Computed values

At the HSE06 level, K<sub>La</sub> in LaNi<sub>2</sub>O<sub>4</sub> in #15 (substituted fraction x = 1/4) shows a calculated largest gap near E<sub>F</sub> of 1.995 eV, a calculated HOMO-LUMO gap of 1.995 eV, a cell spin magnetic moment of 6 μB and a highest spin magnetic moment among all atomic sites of 0.854 μB.

According to rVV10, Bi<sub>Te</sub> (site 1 of 3) in ordered MoVS<sub>2.5</sub>Te<sub>1.5</sub> in #156 (substituted fraction x = 1/9) has a substitution energy E<sub>sub</sub> of 0.86 eV.

At the PBEsol level, Pt<sub>9</sub>Ag<sub>2</sub>Au<sub>4</sub> in #2 shows an average distance from Ag to its 12 nearest neighbors of 2.813 Å.

At the HISS level, NaLi<sub>2</sub>CrO<sub>4</sub>(100) surface in #121 (7.5-Å-thick slab) shows a highest spin magnetic moment among all atomic sites of 0.915 μB.

At the r²SCAN level, BaNiRuGe<sub>2</sub> in #119 shows a lattice constant a of 4.054 Å and a lattice constant c of 12.67 Å.

According to PBEsol, As<sub>B</sub> in CuBC<sub>4</sub>N<sub>4</sub> in #215 (substituted fraction x = 1/4) has a substitution energy E<sub>sub</sub> of 4.14 eV.

At the OFR2 level, Nb<sub>Ge</sub> in beta-MoGe<sub>2</sub> (substituted fraction x = 1/18) (remark: doubtful: it includes the strain energy of another functional's geometry) shows a substitution energy E<sub>sub</sub> of 1.18 eV.

At the OFR2 level, BaGeP<sub>2</sub> in #122 (remark: doubtful: it includes the strain energy of another functional's geometry) shows a formation energy from the elements of -0.66 eV per atom.

According to HSE06, a (110) surface slab of Ba<sub>2</sub>CaTeO<sub>6</sub> (≈12 Å thick, O → S substitution at the outermost O sites) has a calculated minimum vertical band gap of 2.345 eV.

At the r²SCAN level, v<sub>Pd</sub><sup>×</sup> (next to 3 As, 8 Pd and 2 Pt) in PtPd<sub>8</sub>As<sub>2</sub> in #2 (33-atom supercell) shows a mean radial shift ⟨Δr⟩ of the defect's first neighbours (negative if inward) of -0.014 Å and a largest displacement magnitude among host-lattice atoms of 0.102 Å.

According to r²SCAN, Fe<sub>2</sub>Ir<sub>3</sub>Zn in #123 has an average DOS within approximately ±0.2 eV of the Fermi level of 1.131 states/eV per atom, an electron spin polarization in an energy window around E<sub>F</sub> of 6.36 % and a highest spin magnetic moment among all atomic sites of 2.812 μB.

According to LDA, CuCoSnSe4 in Imma has an average DOS within approximately ±0.4 eV of the Fermi level of 0.434 states/eV per atom.

At the PET-MAD-S 1.6+D3(BJ) (machine-learned potential) level, Ba<sub>2</sub>Se<sub>3</sub>(110) surface in #109 (10.7-Å-thick slab) shows a surface energy per unit area of 0.54 J/m^2.

At the PBEsol level, Pd<sub>5</sub>Ag<sub>7</sub> in #12 shows a lowest zone-center optical phonon frequency (negative if imaginary) of 57.87 cm⁻¹.

According to HSE06, K2IBr3 in C2/m has a calculated electronic band gap of 3.07 eV.

At the HSE06 level, a neutral Sb-on-P antisite in Al3PAsSb in C2221 (24-atom cell) shows a calculated largest gap near E<sub>F</sub> of 1.550 eV and a calculated HOMO-LUMO gap of 1.550 eV.